Calculated properties

formula; space group; case; functional; remark; result
Zn4BeS5; I-4m2, #119; -; r2SCAN; -; "strongest Raman line 155 cm-1; strongest Raman line percent of area 28; strongest Raman line efficiency 49 ×10⁻⁹ per cm per sr; total Raman efficiency 170 ×10⁻⁹ per cm per sr; mean electronic permittivity 5.34"
iridium diphosphide (IrP2); P2_1/c, #14; electrons in the conduction band; r2SCAN + spin-orbit coupling; The undoped crystal's own electrons and holes change the coefficient by 10 μV/K or more up to 10¹⁸ per cm³ at 600 K and up to 10¹⁹ at 900 K, and the second set's often at heavier doping and lower temperature too. Those values, of which some even have their sign reversed, hang on the gap, and on giving electrons and holes the same relaxation time. r2SCAN usually makes a gap too narrow. HSE06 gives these bands a gap of 1.17 eV; "Seebeck coefficient at 900 K (doping 1e+18 per cm³) 13 μV/K; Seebeck coefficient at 900 K (doping 1e+19 per cm³) -394 μV/K; Seebeck coefficient at 900 K (doping 1e+20 per cm³) -242 μV/K; Seebeck coefficient at 900 K (doping 1e+21 per cm³) -97 μV/K"
BaSr2O3; P-3m1, #164; p-type carriers; r2SCAN + spin-orbit coupling; -; "Seebeck coefficient at 300 K (doping 1e+18 per cm³) 743 μV/K; Seebeck coefficient at 300 K (doping 1e+19 per cm³) 545 μV/K; Seebeck coefficient at 300 K (doping 1e+20 per cm³) 352 μV/K; Seebeck coefficient at 300 K (doping 1e+21 per cm³) 189 μV/K"
SrCa3Hf4O12; Pm; holes; HSE06 + spin-orbit coupling; -; "Seebeck coefficient at 300 K (doping 1e+18 per cm³) 624 μV/K; Seebeck coefficient at 300 K (doping 1e+19 per cm³) 428 μV/K; Seebeck coefficient at 300 K (doping 1e+20 per cm³) 247 μV/K; Seebeck coefficient at 300 K (doping 1e+21 per cm³) 112 μV/K"